Computed values

short-circuited Al(111)/ZrO₂(001)/Al(111) capacitor with a polar Pca2_1 film, 8 cation planes thick, fcc Al strained to fit the film, abrupt single-domain model, polarization counted from cubic fluorite / LDA on r2SCAN+rVV10 geometries (remark: the same calculation in r2SCAN+rVV10 missed its lab check; the electrode is strained by up to 6.5%; includes any change in the interface's bonding) / ferroelectric modulation of the electron barrier height (polarisation away from minus towards the electrode): -0.25 eV
cleavage of SiHCl₃* into SiHCl₂* + Cl* on a NiSi₂(111) slab terminated by Si and pre-covered by 1.7 PF₃ per nm², 1.15 nm² cell / harmonic transition-state theory on RPBE//rev-vdW-DF2 (remark: DFT didn't follow the whole path; the reactant is unbound in this method, so this means little) / log10(kf/s⁻¹) at 200 °C: 4.5 / log10(kf/s⁻¹) at 300 °C: 5.8 / log10(kf/s⁻¹) at 400 °C: 6.8
amorphous Ni₆₀Nb₄₀ with one added Zn atom, relaxed from the largest voids, mean over sites / RPBE on r2SCAN geometries (remark: the same calculation in r2SCAN missed its lab check; a learned potential made the glass; single hops understate the barrier to diffusion) / min Em (single hop): 1.16 eV
interstitial O near the interface of SiO2 on 4H-SiC(11-20), 0.0 Å into the amorphous SiO2 from interface 1, bonded to 3 Si at charge +2, bonded to 2 Si at charge -2, Fermi level at the VBM of 4H-SiC, against O2 molecules / DFT (r2SCAN) (remark: one site in one model; the defect moves or rebonds away from this site; not checked against measurements) / formation energy (q = -1): 1.86 eV / formation energy (q = -2): 3.42 eV
SiClCH₃–TiSi₂(131) adsorption system (Strukturbericht C54 substrate, Si/Ti termination, Miller indices in the a < b < c setting) / rev-vdW-DF2 (remark: this method missed its lab check) / ΔE_form (ref. CH₄(g), SiH₄(g), HCl(g), H₂(g)): -1.83 eV
borosilicate glass with an atomic ratio B:Si = 4:15 (modeled as Si₃₀B₈O₇₂), reaction B-O + HCl → B-Cl + H-O of one molecule with one B-O bond, at one 1.37 Å bond picked for a low product, with the attacked B bonded to 3 O, and the leaving O to 2 B at an angle of 130° to the bond, at the transition state / r2SCAN+rVV10 (remark: the glass is a bond-switching model) / partial-Hessian imaginary frequency (remaining host atoms fixed): 651 cm^-1 / separation between the B under attack and the departing O: 1.53 angstrom / B–Cl distance (attacked atom to the molecule's Cl): 2.31 angstrom / Cl–H distance (Cl from the molecule, H the transferred atom): 1.66 angstrom / r(leaving O···transferred H): 1.13 angstrom
a bilayer of α-In2Se3-type In2S3 (fourfold side down) on α-In2Se3-type In2S3 (fourfold side up) sliding from AcBbA BcCaB to AcBbA CaAbC stacking, at +2% biaxial strain, sites lettered from the bottom, anions in capitals / DFT (LDA) (remark: not checked against measurements; a layer's own planes slip at some shifts, so it may keep its form only by symmetry) / shear-type domain boundary energy (Frenkel-Kontorova): 0.771 eV/nm / tensile-type domain boundary energy (Frenkel-Kontorova): 1.374 eV/nm / tensile domain wall thickness in the FK model: 5.55 nm
(2×2)-O_fcc/Ir(111) at θ_O = 0.25, Cl atom (bonded to Ir of the surface) of reacted WOCl4 (split into Cl3OW (on Ir and O) and Cl (on Ir)), coverage 0.98 per nm² / r2SCAN+rVV10 (remark: other products may be lower) / interatomic distance of the Cl-Ir bond (adsorbate to substrate): 2.31 angstrom / height above the topmost non-hydrogen atom of the adsorbate-free surface: 1.1 angstrom
bare Ru(0001), C atom (bonded to 3 H and C) of intact adsorbed HNEtMe, coverage 0.99 per nm² / r2SCAN ΔSCF on r2SCAN+rVV10 geometries (remark: not checked against measurements) / core-level C 1s binding-energy shift (relative to C bonded to 3 H and C in gaseous HNEtMe, after adding the adsorbate-free surface's work function): -0.85 eV / initial-state part of the C 1s shift (relative to C bonded to 3 H and C in gaseous HNEtMe, after adding the adsorbate-free surface's work function): 1.66 eV / final-state (screening) part of the C 1s shift (relative to C bonded to 3 H and C in gaseous HNEtMe, after adding the adsorbate-free surface's work function): -2.51 eV
hydroxylated (1̄11) facet of m-HfO₂ bearing 2.3 terminal and 2.3 bridging OH groups plus 2.3 adsorbed H₂O per nm², Mo atom (bonded to 2 O and 2 Cl, and to 2 O of the surface) of intact adsorbed MoO2Cl2, coverage 0.76 per nm² / r2SCAN+rVV10 (remark: a bond of the surface opens) / height above the topmost non-hydrogen atom of the adsorbate-free surface: 0.7 angstrom
hydroxylated α-cristobalite SiO₂(101) (single silanols, 4.9 OH/nm²), band of the C-C stretch of CH3 bonded to C (mixed with the rock of CH3 bonded to C; the higher in wavenumber of 2 such; 3 modes per cell) at the reacting site after the step O-H* + Hf(OiPr)4 → O-Hf(OiPr)3* + iPrOH, 1.6 nm² cell / rev-vdW-DF2 (remark: such values missed their lab check in r2SCAN+rVV10; the product may have lower forms) / harmonic freq. (intensity-weighted avg.): 1124 cm^-1
hexagonal AlNTi₂ in No. 194, rhenium substituting for titanium (ReTi) / DFT (r2SCAN) / partial charge on rhenium from Bader analysis: -1.44 e / magnetic moment on the Re atom: 0 μB / V_rel: -3.8 Å3 / shortest Re-N interatomic distance: 2.16 angstrom / shortest Re-Al interatomic distance: 2.71 angstrom
Hf in P63/mmc, Ta migration by the vacancy mechanism, on Hf's site, paired with a vacancy of Hf / DFT (r2SCAN) (remark: this method missed its lab check on differences between solutes) / Q with thermal equilibrium vacancies: 3.53 eV / activation energy of diffusion at a fixed vacancy concentration: 1.01 eV
GaAl7N8 in Cm, Mn on Ga's site, an ordered alloy, with the pure elements as reservoirs / r2SCAN with HSE06 band edges (remark: not checked against measurements) / midgap formation energy: 1.27 eV / stable charge state q at midgap EF: 0.00 e
Sn on In's site with added F near the interface of amorphous HfO2 on amorphous In2O3, 6.6 Å into the amorphous In2O3 from interface 1 / HISS (remark: one site in one model; a metastable level in HSE06; the passivant doesn't stay bonded at the defect; includes a wider rearrangement of the stack; the same calculation in HSE06 missed its lab check) / thermodynamic transition level ε(+1/0) relative to the valence band maximum of amorphous In₂O₃: 1.73 eV
adsorbate-free TiN(100), band of the antisymmetric C-H stretch of CH3 bonded to Si (4 modes per cell) at the reacting site after the step SiMe3Cl → SiMe3* + Cl*, 1.2 nm² cell / r2SCAN+rVV10 (remark: not checked against measurements; the product may have lower forms) / infrared intensity per cell for polarization perpendicular to the surface: 6.5 km/mol
gaseous BaCl, name: barium monochloride / binary-encounter-Bethe (BEB) theory on G0W0 levels//ωB97X-D3(BJ) (remark: not checked against measurements; too low, as an outer core shell is left out) / total electron-impact ionization cross section Q_ion(8 eV): 2.65 Å² / total electron-impact ionization cross section Q_ion(10 eV): 3.75 Å² / total electron-impact ionization cross section Q_ion(12 eV): 5.10 Å² / total electron-impact ionization cross section Q_ion(15 eV): 6.88 Å² / total electron-impact ionization cross section Q_ion(20 eV): 8.66 Å² / total electron-impact ionization cross section Q_ion(30 eV): 10.1 Å²
amorphous phase of In-Ga-Zn-O with 1:2:1 cation stoichiometry, Ga atom (bonded to 4 O at 1.82 to 1.89 Å), defect-free, quenched sample 5 / r2SCAN with semicore states (remark: such values missed their lab check; a learned potential made the glass) / ⁷¹Ga C_Q: 21.3 MHz
MgO in Fm-3m, N on O's site next to a vacancy of Mg, charge 0, spin 1/2, about Cs symmetry / DD-PBE0 on HSE06 geometries (remark: this charge is never the stable one) / N↑ − N↓ summed over all Mg atoms: 0.04 electrons / N↑ − N↓ summed over all N atoms: 0.72 electrons / N↑ − N↓ summed over all O atoms: 0.24 electrons
pristine (101̄0) facet of β-phase Si₃N₄, surface N atom (bonded to 4 Si; 1.9 Å below the adsorbate-free surface's top heavy atom; one of 3 alike) beside intact adsorbed EtOH, coverage 0.76 per nm² / PBEsol ΔSCF on r2SCAN+rVV10 geometries (remark: its lab check passed, but had no case like this; a bond of the surface opens) / N 1s BE (vs. E_vac of the adsorbate-free surface, one-point calibration to experiment): 404.23 eV / N 1s relative binding energy (substrate line set to zero): 0.57 eV
[Pd(NO₃)₂(H₂O)₂](aq), square planar, singlet, ligand bound by 2 O; ligand, in any protonation state: nitrate / B3LYP-D4/C-PCM with no outer waters / Pd–O(ligand) distance: 2.027 angstrom / Pd–OH2 bond length: 2.049 angstrom
clean bixbyite In₂O₃(111) surface, surface In atom (bonded to 5 O, and to N of the adsorbate; 1.0 Å below the adsorbate-free surface's top heavy atom; one of 2 alike) beside intact adsorbed HfCp(NMe2)3, coverage 0.56 per nm² / r2SCAN ΔSCF on r2SCAN+rVV10 geometries (remark: its lab check passed, but had no case like this; at best metastable, as a reacted form is lower) / In 3d5/2 relative binding energy (substrate line set to zero): 0.11 eV / initial-state contribution to the substrate-referenced indium 3d5/2 binding-energy shift: 0.12 eV / final-state term of ΔEB(In 3d5/2) relative to the substrate peak: -0.01 eV
amorphous In-Ga-Zn oxide (In:Ga:Zn = 10:1:1), O atom (bonded to 3 In; 2.37 Å from the defect) at an O vacancy (charge +2; the missing O was bonded to 4 In; nearest metals In at 2.0 Å, In at 2.2 Å, In at 2.3 Å, In at 2.3 Å and Ga at 3.4 Å) / LAK on r2SCAN geometries (remark: such values missed their lab check; a learned potential made the glass) / C_Q(¹⁷O): 2.39 MHz
amorphous phase of In-Ga-Zn-O with 1:3:2 cation stoichiometry, In atom (with a share of the trapped electrons; neighbours O at 2.12, 2.14, 2.21 and 2.33 Å; nearest metal In at 2.91 Å; 1.77 Å from the defect) at an O vacancy (charge 0; the missing O was bonded to 2 In and 1 Ga; nearest metals In at 1.3 Å, In at 1.8 Å, Ga at 2.9 Å, Zn at 3.3 Å and Zn at 3.5 Å) / DFT (r2SCAN) (remark: such values missed their lab check, which had only other elements; a learned potential made the glass) / ¹¹⁵In C_Q: -193 MHz / EFG asymmetry parameter η: 0.74
an O vacancy near the interface of SiO2 on Si(001) (model 2), 1.4 Å into the Si from interface 1, total charge 0, reaction: Si-Si + H2S → Si-SH + H-Si / DFT (r2SCAN) (remark: one path at one site in one model; may include a change elsewhere in the stack; not checked against measurements) / forward barrier height: 1.10 eV / reverse energy barrier: 1.65 eV / reaction energy: -0.55 eV
CH₂NH* on Al-terminated Ni₂Al₃(101̄1) / RPBE//rev-vdW-DF2 (remark: the same calculation in rev-vdW-DF2 missed its lab check) / chemisorption or physisorption energy (negative if bound): -2.03 eV / reaction energy to form it from the gases CH₄, NH₃ and H₂: 0.43 eV
O vacancy near the interface of the (001) face of monoclinic ZrO₂ on amorphous SiO₂, 0.5 Å into the monoclinic ZrO2 from interface 2, at a site bonded to 1 Si + 2 Zr / DFT (r2SCAN) (remark: one site in one model; a metastable level in HSE06; the same calculation in HSE06 missed its lab check) / height of the +1/0 charge-state transition level above the valence band maximum of monoclinic ZrO₂: 2.76 eV
HfB2 in P6/mmm, N trapped at a vacancy of Hf / r2SCAN+rVV10 on rescaled r2SCAN geometries (remark: not checked against measurements) / log10 of the vacancy concentration per host atom required to trap 50% of the N at 100 °C: -15.9 / log10 of the vacancy concentration per host atom required to trap 50% of the N at 400 °C: -9.2 / log10 of the vacancy concentration per host atom required to trap 50% of the N at 800 °C: -6.1
antipolar o-ZrO₂ (Pbca) with 12.5% Ga cation substitution compensated by 3.12% vacancies on the O sublattice, clamped to the polar phase's (111) plane at -2% biaxial strain, in its own lowest orientation, one quasi-random Zr28Ga4O62 cell / DFT (r2SCAN) (remark: not checked against measurements; the monoclinic phase is strongly distorted) / total energy minus that of the monoclinic film: 27.3 meV per formula unit
clean silver (111) surface, ordered monolayer of the carboxylic acid C7H6O2 (R-COOH → RCOO* + ½ H2, R = phenyl) / rev-vdW-DF2 (remark: this kind of calculation missed its lab check) / coverage Γ of lowest E per molecule (tested at 3.47, 3.97 and 4.63): 4.63 molecules/nm²
monoclinic zirconium dioxide in No. 14, palladium substituting for zirconium (PdZr), charge -3, spin 1/2, about C1 symmetry, nucleus: O with 3 Zr at 2.12 to 2.17 Å and 1 Pd at 2.26 Å, 2.26 Å from the atom with the most spin / DD-PBE0 on HSE06 geometries (remark: the sign means little, as η is near 1) / ¹⁷O quadrupole coupling constant: 1.33 MHz
rutile SnO2 in P42/mnm, In on Sn's site next to interstitial H, charge +1, spin 1/2, about C1 symmetry, nucleus: Sn with 6 O at 2.04 to 2.09 Å, 4.91 Å from the atom with the most spin / hybrid DFT (HSE06) (remark: the isotropic part lacks core polarization) / Fermi contact term of the ¹¹⁹Sn hyperfine interaction: 13.5 MHz / axial component b of the tin-119 hyperfine tensor (A∥ = A_iso + 2b): -0.68 MHz